Simulation summary

- Ni3Zn3GaBi (Amm2): PET-OMat-S (machine-learned potential) lowest optical phonon at the zone centre (negative if imaginary) 51.85 cm⁻¹